[PET-MAD-S 1.6 (machine-learned potential)] hexagonal Sc3Rh2In3 (No. 189), substitutional Al on the In site (Al_{In}), 1 out of 9: substitution energy = 0.09 eV
[MACE-MPA-0 (machine-learned potential)] η-Ti3Cu3O, substitutional Se on the O site (Se_{O}), 1 out of 4: substitution energy = 4.77 eV
[PET-MAD-S 1.6 (machine-learned potential)] orthorhombic InGa3P3Sb (No. 25), substitutional As on the Sb site (As_{Sb}), 1 out of 4: substitution energy = -0.60 eV
[r2SCAN] tetragonal NbRu2RhAl2 (No. 99), substitutional Co on the Ru site (Co_{Ru}) (14-fold site), 1 out of 8: substitution energy = 0.90 eV
[PET-MAD-S 1.6 (machine-learned potential)] tetragonal Mg2Ge (No. 129), substitutional Al on the Mg site (Al_{Mg}) (12-fold site), 1 out of 16: substitution energy = 0.30 eV
[r2SCAN] hexagonal MoAl5 (No. 182), substitutional vanadium on the Mo site, 1 out of 6: substitution energy = 0.49 eV
[r2SCAN+SOC] hexagonal WN (No. 187), substitutional Re on the W site (Re_{W}), 1 out of 18 (remark: doubtful: it includes the strain energy of another functional's geometry): substitution energy = 0.70 eV
[MS1] tetragonal Zr5Te4 (No. 87), substitutional vanadium on the Zr site (12-fold site), 1 out of 15 (remark: doubtful: it includes the strain energy of another functional's geometry): substitution energy = 0.96 eV
[PET-OMat-S (machine-learned potential)] rhombohedral Sr3Rh2Zn (No. 167), substitutional La on the Sr site (La_{Sr}), 1 out of 12: substitution energy = -0.76 eV
[PBEsol] hexagonal La3TiAlS7 (No. 173), substitutional Br on the S site (Br_{S}) (site 3 of 3), 1 out of 14: substitution energy = 0.54 eV
[PBEsol] linzhiite (FeSi2), substitutional Sc on the Fe site (Sc_{Fe}), 1 out of 8: substitution energy = 2.94 eV
[MS-PBEl] Cd2ZnSSe2 (Cmc21), Ga substituting for Zn, 1 in 6 (remark: doubtful: it includes the strain energy of another functional's geometry): substitution energy = 1.18 eV
[LDA] Ti2TaNbN4 (I4/mmm), S substituting for N (next to 1 Nb, 1 Ta and 4 Ti), 1 in 20 (remark: doubtful: it includes the strain energy of another functional's geometry): substitution energy = 2.83 eV
[HSE06] monoclinic GeSi2O6 (No. 15), substitutional vanadium on the Ge site, 1 out of 4 (remark: doubtful: it includes the strain energy of another functional's geometry): substitution energy = -2.19 eV
[r2SCAN] geikielite (MgTiO3) (R-3), Fe substituting for Mg, 1 in 8 (remark: doubtful: the run may have ended in a false, metastable or unconverged electronic or spin state): substitution energy = 3.80 eV
[r2SCAN] MgPb6S7 (P-1), Te substituting for S (site 4 of 4), 1 in 14: substitution energy = 0.87 eV
[LDA] orthorhombic TiGeO4 (No. 18), substitutional Sb on the Ge site (Sb_{Ge}), 1 out of 8 (remark: doubtful: it includes the strain energy of another functional's geometry): substitution energy = 1.48 eV
[PET-OMat-S (machine-learned potential)] monoclinic Y3Cu4Si4 (No. 12), substitutional Co on the Cu site (Co_{Cu}), 1 out of 12: substitution energy = 0.01 eV
[PBEsol] monoclinic Co2AsO4Cl (No. 11), substitutional Ge on the As site (Ge_{As}), 1 out of 4: substitution energy = -0.85 eV
[PBEsol] orthorhombic Fe4CoB2Si (No. 69), substitutional Ga on the B site (Ga_{B}), 1 out of 8 (remark: doubtful: it relaxed to a cell whose proportions differ from the given one's by over 8%): substitution energy = 2.15 eV
[SCAN+rVV10] InGaS3 (P61), Ge substituting for Ga, 1 in 6 (remark: doubtful: it includes the strain energy of another functional's geometry): substitution energy = 2.19 eV
[PET-OMAD-S (machine-learned potential)] SrAg6As2 (P4/mmm), In substituting for Ag (site 1 of 3), 1 in 24: substitution energy = -0.41 eV
[r2SCAN+rVV10] monoclinic Ga4N3As (No. 6), substitutional Si on the As site (Si_{As}), 1 out of 4: substitution energy = 0.89 eV
[SG4] orthorhombic Rb2Cu2HfTe4 (No. 21), substitutional Se on the Te site (Se_{Te}), 1 out of 16 (remark: doubtful: it includes the strain energy of another functional's geometry): substitution energy = -0.56 eV